First-principles data

HISS run on InGaZnO4 [P2/m], vacancy of O, with its cations ordered, on the O site with 1 Ga + 3 In neighbours at a mean 2.15 Å, net spin 0 μB at charge +2 and 1 μB at charge +1, in a metastable form at charge +1 (remark: one charge is never the lowest (negative U); this method missed its lab check) finished: transition level above valence band (+2/+1) = 3.55 eV, transition level below conduction band (+2/+1) = 0.49 eV
r²SCAN+rVV10 run on bare Rh(111), C atom (in CH3; bonded to 3 H, and to 3 Rh of the surface; one of 2 alike) of reacted InMe3 (split into CH3In (on Rh) and 2 × CH3 (on Rh)), coverage 1.01 per nm² (remark: other products may be lower) finished: shortest bond length C-H = 1.11 Å, longest bond length C-H = 1.12 Å, shortest bond length C-Rh (to the surface) = 2.23 Å, longest bond length C-Rh (to the surface) = 2.27 Å, height above the adsorbate-free surface's top heavy atom = 1.7 Å
B2GP-PLYP-D3(BJ)//ωB97X-D3(BJ) run on IrF2⁻ formation through loss of neutral OH in DEA to gaseous IrF2(OH) (remark: not checked against measurements) finished: thermochemical threshold energy at 0 K = -0.12 eV
HSE06 at r²SCAN's lattice run on wurtzite ZnO, defect pair of Cu replacing Zn and F replacing O, charge state +1, Cs symmetry finished: mean distance from F to 3 Zn neighbours (for the defect's F) = 2.103 Å
HSE06 run on 4H-SiC [P63mc], As on Si's site next to a vacancy of C, 4H polytype, charge +2, spin 1/2, on the hexagonal site of C and the hexagonal site of Si, about C3v symmetry, nucleus: Si with 4 C at 1.87 to 1.90 Å, 3.15 Å from the atom with the most spin, mean of 3 alike (remark: the isotropic part lacks core polarization) finished: isotropic ²⁹Si hyperfine coupling a = -10.8 MHz, axial ²⁹Si hyperfine coupling b (A∥ = a + 2b) = -1.93 MHz
HSE06 run on H2O impurity (one molecule, intact or as two OH) in amorphous 1:3:2 In-Ga-Zn oxide, at a site beside a void where it rests at charge 0 as two hydroxyls, with O bonded to Zn at 1.94 Å, In at 2.14 Å, Zn at 2.39 Å, and O bonded to Zn at 2.04 Å, In at 2.18 Å, In at 2.42 Å, Fermi level at the conduction band minimum, against water vapour (remark: a learned potential made the glass; not checked against measurements, and a related check on crystals missed; without dispersion; one site in one model) finished: formation energy (charge 0) = -0.76 eV
PBE0-D3(BJ) run on gaseous Ni(vtms)(CO)3, vtms: vinyltrimethylsilane finished: dipole moment = 2.01 D, HOMO energy = -6.99 eV, theoretical HOMO-LUMO gap = 6.02 eV, zero-point energy = 471.8 kJ/mol, standard entropy at 298 K = 572 J/(mol K), harmonic wavenumber of the strongest infrared band = 2119 cm-1
ωB97M(2)//PBE0-D3(BJ) run on gas-phase reaction Pt(CO)3(py) → Pt(CO)2(py) + CO, py: pyridine (remark: not checked against measurements) finished: bond dissociation enthalpy at 298 K = 61.9 kJ/mol
optB88-vdW//rev-vdW-DF2 run on the reaction cyclo[CH(SiH)CHCHCHCH]* → (Cp)* + SiH* on Si-terminated C54-TiSi2(111) (remark: the same calculation in rev-vdW-DF2 missed its lab check) finished: activation barrier from the adsorbed reactant = 0.62 eV
r²SCAN run on 4H-SiC (P63mc) with Sb on 0.781% of the Si sites (3.8×10²⁰ cm⁻³), periodic array of neutral dopants, site beside 4 C (hexagonal), at the undoped r2SCAN lattice, site symmetry 3m, no spin-orbit coupling (remark: not checked against measurements; another form is close in energy, and other methods may prefer it) finished: band velocity relative to the undoped band's (corrected for the array's band folding, at the Fermi surface) = 1.01, spectral weight kept by the unfolded band (at the Fermi surface) = 90 %, share of the band on Sb (at the Fermi surface) = 4.4 %, share of the band on the replaced atom before doping (at the Fermi surface) = 0.6 %
HSE06 ΔSCF run on a-Al2O3/a-InGaZn4O7 stack, O atom (bonded to 4 Zn at 1.93 to 2.28 Å; 1.4 Å into the amorphous InGaZn4O7 from the interface) in a stack (remark: atoms' shifts narrowly missed their lab check; one small model of the interface) finished: core-level O 1s binding-energy shift (relative to the mean line inside the amorphous InGaZn4O7) = -0.48 eV
rev-vdW-DF2 run on aminated monoclinic HfO2(001), with 3.8 bridging NH2 and 3.8 bridging OH per nm², band of the wag of NH2 bonded to two Hf (mixed with the twist of NH2 bonded to two Hf; 4 modes per cell), cell area 1.1 nm² (remark: such values missed their lab check in r2SCAN+rVV10) finished: harmonic wavenumber (intensity-weighted mean) = 706 cm-1
self-consistent HSE06 on r²SCAN+rVV10 geometries run on wurtzite AlN(0001) thin-film capacitor with its top and bottom Pt(111) electrodes shorted together, ferroelectric: 8 cation layers, single domain, electrodes: FCC Pt strained to the ferroelectric, interfaces: abrupt (remark: the same calculation in HSE06 missed its lab check; an electrode reconstructed; a hybrid is unreliable in the metal) finished: electron barrier (interface that the polarization points away from) = 3.88 eV, electron barrier (interface that the polarization points toward) = 3.77 eV, hole barrier (interface that the polarization points away from) = 1.79 eV, hole barrier (interface that the polarization points toward) = 1.89 eV
HSE06 band edges on the r²SCAN+rVV10 line-up run on WN(0001)/w-AlN(0001)/WN(0001) junction in short circuit with W termination of both electrodes, 8 cation layers, NiAs-type WN pseudomorphic to the film, single ferroelectric domain, abrupt junctions (remark: this method missed its lab check) finished: electron barrier (interface that the polarization points away from) = 2.43 eV, electron barrier (interface that the polarization points toward) = 3.17 eV, hole barrier (interface that the polarization points away from) = 3.26 eV, hole barrier (interface that the polarization points toward) = 2.52 eV
r²SCAN+rVV10//rev-vdW-DF2 run on cubic IrAl [Pm-3m, No. 221], (100)-oriented surface, outer planes as cut: Ir/Al/Ir/Al at depths of 0.0/1.5/3.0/4.5 Å (remark: not checked against measurements) finished: surface energy (at mid-range chemical potentials) = 3.94 J/m²
rev-vdW-DF2 run on Ru(CH2CHCH2)2* dissociation into Ru(CH2CHCH2)* and CH2CHCH2* on Ru(0001) (remark: this method missed its lab check; the barrier may be far too high, as the path may not begin at the reactant's lowest pose) finished: activation barrier from the adsorbed reactant = 0.62 eV